Simulation summary

A substitutional antimony atom paired with an interstitial nitrogen atom (Sb$_{\mathrm{Si}}$–N$_{\mathrm{i}}$) in Si-I (charge +1, Cs symmetry, local vibrational mode: the 2nd highest of 2) was studied in HSE06 at r2SCAN's lattice, where its harmonic vibrational frequency (64-site supercell, single k-point) equals 800 cm^-1.
Within GGA-PBEsol, the band of the O-H stretch of hydrogen-bonded OH bonded to two Al (7 modes per cell) on hydroxylated α-Al2O3(0001), with 15.3 bridging OH per nm² (1.4 nm² cell) (remark: such values missed their lab check in r2SCAN+rVV10) is found to have an intensity-weighted mean harmonic frequency of 3394 cm^-1.
Within r²SCAN, boron on the gallium site paired with an interstitial hydrogen atom (B$_{\mathrm{Ga}}$–H$_{\mathrm{i}}$) in wurtzite GaN (charge +1, Cs symmetry, local vibrational mode: the 4th highest of 13, a bend or wag of H across its bond to N) is found to have a harmonic frequency of 805 cm^-1 and a harmonic wavenumber ν̃ after ¹¹B → ¹⁰B isotope substitution of the defect boron atom of 808 cm^-1.
Within PBEsol at r2SCAN's lattice, boron on the silicon site paired with an interstitial copper atom (B$_{\mathrm{Si}}$–Cu$_{\mathrm{i}}$) in low quartz (SiO$_2$) (charge 0, C1 symmetry, local vibrational mode: the highest of 4, mostly of atoms other than the defect's B, in a phonon gap) (remark: its lab check passed, but had no case like this) is found to have a harmonic frequency of 1005 cm^-1.
Boron on the silicon site paired with an interstitial hydrogen atom (B$_{\mathrm{Si}}$–H$_{\mathrm{i}}$) in zircon-type HfSiO$_4$ (charge 0, C1 symmetry, local vibrational mode: the 2nd highest of 4) was studied in r²SCAN (remark: its lab check passed, but had no case like this), where its harmonic frequency equals 1221 cm^-1 and its harmonic wavenumber ν̃ after ¹¹B → ¹⁰B isotope substitution of the defect boron atom equals 1262 cm^-1.
Within PBEsol at r2SCAN's lattice, silicon on the arsenic site paired with an interstitial hydrogen atom (Si$_{\mathrm{As}}$–H$_{\mathrm{i}}$) in zincblende GaAs (F-43m) (charge 0, nearly C3v symmetry, local vibrational mode: the 2nd highest of 6, an asymmetric Ga-Si-Ga stretch) is found to have a harmonic vibrational frequency (64-site supercell, single k-point) of 410 cm^-1.
The band of the antisymmetric Si-H stretch of SiH2 bonded to I and N (one mode per cell) at the reacting site after the step N-H* + SiH2I2 → N-SiH2I* + HI on β-phase Si$_3$N$_4$ (0001) surface with areal densities of 6.0 NH$_2$/nm² and 6.0 NH/nm² (slab model with a cell area of 1.5 nm²) was studied in r2SCAN+rVV10 (remark: such values missed their lab check in r2SCAN+rVV10; the product may have lower forms), where its harmonic vibrational frequency equals 2238 cm^-1, its anharmonic frequency (Morse estimate) equals 2161 cm^-1 and its ω$_{harm}$ (D in place of H) equals 1618 cm^-1.
Within rev-vdW-DF2, the band of the bend of OH bonded to two Hf (the lower in wavenumber of 2 such; one mode per cell) at the reacting site before the step OH* + aniline → NHPh* + H2O on hydroxylated (-111) surface of monoclinic HfO$_2$ with 2.3 terminal OH/nm² and 2.3 bridging OH/nm² (slab model with a cell area of 1.3 nm²) (remark: such values missed their lab check in r2SCAN+rVV10) is found to have a harmonic vibrational frequency of 947 cm^-1.